Calculated properties

At the r2SCAN+rVV10 level, the Pd/o-Hf₀.₅Zr₀.₅O₂/Pd stack in short circuit ((001)-oriented Pca2_1 film, (110)-oriented metal) (8 cation planes thick, ordered alloy, fcc Pd strained to fit the film, abrupt single-domain model, polarization counted from cubic fluorite, polarized from bottom to top, with one O moved from the film's outermost layer into the electrode at the top interface, one per 79 Å², neutral cell) (remark: this method missed its lab check; an electrode reconstructed; the defect may be spread over several sites) shows an energy to move that O into the electrode of 3.51 eV.